DFT results

Calculations on Zr2Nb2SnGe (Cmcm, #63) with HSE06 (remark: doubtful: the cell and its end members may not have kept one structure) yield an energy of mixing from ZrNbSn and ZrNbGe in the I4/mmm structure of 35.29 meV/atom.